DFT results

Within GGA-PBEsol, a copper-for-zinc substitution (CuZn) in ZnInGeAs3 in Cm, No. 8 (1/6 substitution) is found to have a substitutional energy of 0.73 eV.
Ge substituting for As in BaCu6As2 in P4/mmm (1 in 8) was studied in vdW-DF2 (remark: doubtful: it includes the strain energy of another functional's geometry), where its substitutional energy equals 0.57 eV.